{"formula": "orthorhombic CsRbO2", "sg": "Imm2, No. 44", "xc": "DD-r2SCANH", "theoretical minimum vertical band gap [eV]": 4.751}
{"formula": "GaAl3AsSb3", "sg": "P3m1", "case": "+2.4% uniaxial strain along [0001]", "xc": "r2SCAN+SOC", "strain energy [meV per atom]": 5.689, "longitudinal stress in uniaxial tension (+) or compression (−) [GPa]": 2.711}
{"formula": "orthorhombic Ga5N2P3", "sg": "Imm2, No. 44", "xc": "r²SCAN", "V/N [Å3/atom]": 16.3}
{"formula": "orthorhombic Mg5TiAl2", "sg": "C222, No. 21", "xc": "GGA-PBEsol", "formation enthalpy [eV per atom]": 0.04}